Within DFT (r2SCAN), an In atom (neighbours O at 2.02, 2.12, 2.15, 2.17 and 2.20 Å; nearest metal In at 3.17 Å; 2.36 Å from the defect) at an O vacancy (charge +2; the missing O was bonded to 4 In; nearest metals In at 2.2 Å, In at 2.2 Å, In at 2.4 Å, In at 2.4 Å and In at 3.0 Å) in amorphous ternary oxide containing indium and zinc in a mole ratio of 5 to 1 (remark: not checked against measurements; a learned potential made the glass; without the cell's charged background, about 0.2 eV higher per unit of positive charge; with the core hole its sign may differ) is found to have an initial-state In 1s core-level shift (CLS) from the mean In binding energy in the defect-free film of -0.08 eV and an In 1s binding energy shift without final-state effects, relative to the same atom in the absence of the defect of 0.28 eV.